Within r²SCAN ΔSCF, hafnium substituting for aluminum in alpha-aluminum oxide in R-3c (charge -1, atom: Al with 3 O at 1.81 Å, 2.7 Å from the defect) (remark: such values missed their lab check, which had only other elements) is found to have an Al 2p binding energy shift with respect to the pristine bulk of -2.01 eV, an Al 2p BE shift due to initial-state effects, relative to the perfect lattice of -1.52 eV and a final-state contribution to the Al 2p core-level shift relative to the perfect crystal of -0.49 eV.
Silicon substituting for aluminum in wurtzite aluminum nitride (charge -1, atom: Al with 4 N at 1.90 to 2.00 Å and 1 Si at 2.45 Å, 2.5 Å from the defect) was studied in HSE06 ΔSCF on r²SCAN geometries (remark: such values missed their lab check, which had only other elements), where its Al 2p binding energy shift with respect to the pristine bulk equals -0.86 eV.
An Al atom (bonded to 3 O at 1.72 to 1.77 Å and 1 N at 1.88 Å; bonded to the added N; 2.6 Å into the amorphous Al2O3 from the electrode's outer plane) at interstitial N (1.0 Å outside the electrode's outer plane) in a stack of amorphous Al₂O₃ capacitor with TiN(001) electrodes and 5.2 excess O atoms per nm² was studied in r²SCAN ΔSCF (remark: atoms' shifts narrowly missed their lab check; one small model of the interface; the stack has a lower, rebuilt form; includes a wider rearrangement of the stack; atoms move off their sites; the frozen core made Al's shifts 12% off in test molecules), where its Al 2p core-level shift relative to the same atom in the defect-free structure equals -0.62 eV.
Within PBEsol ΔSCF on r²SCAN geometries, Al on Ga's site next to Al on Zn's site in InGaZnO4 in P2/m (Ga and Zn ordered in rows, charge +1, atom: Al with 5 O at 1.82 to 2.06 Å, part of the defect) (remark: such values missed their lab check, which had only other elements) is found to have an Al 2p core-level binding energy shift relative to substitutional Al on the Ga site in charge state 0 of 0.45 eV.
Within r²SCAN ΔSCF, nitrogen substituting for oxygen in rhombohedral LAO in R-3c (charge -1, atom: Al with 1 N at 1.90 Å and 5 O at 1.92 to 1.93 Å, 1.9 Å from the defect) (remark: such values missed their lab check, which had only other elements) is found to have an Al 2p binding energy shift with respect to the pristine bulk of -0.56 eV, an Al 2p BE shift due to initial-state effects, relative to the perfect lattice of -0.45 eV and a final-state contribution to the Al 2p core-level shift relative to the perfect crystal of -0.11 eV.
An Al atom (bonded to 3 O at 1.70 to 1.84 Å and 1 N at 1.86 Å; 0.8 Å into the amorphous Al2SiO5 from the interface at the N face (000-1) of GaN) in a stack of Al₂SiO₅ layer on the (0001) surface of GaN was studied in PBEsol ΔSCF on HSE06 geometries (remark: atoms' shifts narrowly missed their lab check; one small model of the interface; the frozen core made Al's shifts 12% off in test molecules), where its EB − ⟨EB⟩ for Al 2p (average taken inside the amorphous Al₂SiO₅) equals -0.82 eV, its Al 2p BE shift due to initial-state effects, relative to the average BE inside the a-Al₂SiO₅ layer equals -0.55 eV and its core-hole screening contribution to the Al 2p shift with respect to the average line in the interior of the amorphous Al₂SiO₅ equals -0.27 eV.
Within r²SCAN ΔSCF, an Al atom (bonded to 1 O at 1.88 Å, 1 N at 2.00 Å and 3 Ti at 2.81 to 2.98 Å; bonded to the added N; in the electrode's outer plane) at interstitial N (0.4 Å outside the electrode's outer plane) in a stack of Ti₃AlC(001)/m-HfO₂(001)/Ti₃AlC(001) stack (remark: atoms' shifts narrowly missed their lab check; one small model of the interface; the stack's own moments are left out; the frozen core made Al's shifts 12% off in test molecules) is found to have an Al 2p core-level shift relative to the same atom in the defect-free structure of 0.53 eV.
Within r²SCAN ΔSCF, Al on Hf's site next to Al on Hf's site in monoclinic HfO2 in P21/c (charge -2, atom: Al with 5 O at 1.85 to 2.02 Å, part of the defect) (remark: such values missed their lab check, which had only other elements) is found to have an Al 2p core-level binding energy shift relative to substitutional Al on the Hf site in charge state -1 of -0.25 eV, an initial-state contribution to the Al 2p core-level shift relative to substitutional Al on the Hf site in charge state -1 of -0.28 eV and a core-hole screening contribution to the Al 2p binding-energy shift with respect to substitutional Al_Hf with charge -1 of 0.03 eV.